compound & symmetry & system & method & volume per atom [Å3/atom] \\
\hline
MoMn$_3$Pd$_{12}$ & P4/mmm & - & SevenNet-0 (machine-learned potential) & 15.3 \\
Nb7Ru & I4/mmm & - & HISS & 17.1 \\
C$_5$H$_5$FBrN & P2$_1$/m & under 1.5 GPa & HSE06+D3 & 11.2 \\
ordered Ga$_{0.6}$Al$_{0.4}$P$_{0.4}$Sb$_{0.6}$ & I$\bar{4}$m2 & - & SevenNet-0 (machine-learned potential) & 25.8 \\